{"formula": "Nb3PN", "sg": "Cmcm", "case": "(130) surface", "xc": "DFT (r2SCAN)", "surface energy γ [J/m²]": 1.36}
{"formula": "wadeite (K₂ZrSi₃O₉)", "case": "vacant O site", "xc": "the study of a defect (r2SCAN, against HSE06's band edges)", "defect formation energy at mid-gap under the most favorable growth conditions [eV]": 1.12}
{"formula": "V₃Mn₄Al", "sg": "Pmmm", "xc": "DFT (r2SCAN)", "elastic shear modulus [GPa]": 84, "E-modulus [GPa]": 196}
{"formula": "C₄H₄N₂S₂", "sg": "P2₁/c", "case": "(100) surface", "xc": "r2SCAN+rVV10", "surface energy γ [J/m²]": 0.20}
{"formula": "HgIn4Se3", "sg": "Pmn21", "xc": "r2SCAN+rVV10", "formation energy from the elements [eV per atom]": -0.37}
{"formula": "Mn₂V₃O₈", "sg": "C2/m", "case": "element: O, face: (3 1 -1)", "xc": "r2SCAN+U", "surface oxygen vacancy formation energy [eV]": 2.99}
{"formula": "Gd₂HfO₅", "sg": "Cmcm", "xc": "hybrid DFT (HSE06)", "largest local moment [Bohr magnetons]": 6.84, "volume magnetization μ_0M [T]": 0.00, "ferromagnetic stabilization energy relative to the lowest competing magnetic order [meV per magnetic atom]": -2}
{"formula": "Ti3InO", "sg": "Cmcm", "case": "(130) surface", "xc": "DFT (r2SCAN)", "remark": "on (130), with the saddle 0.50 eV below the gas", "energy barrier for dissociating gaseous H₂ on the surface (r²SCAN) [eV]": 0}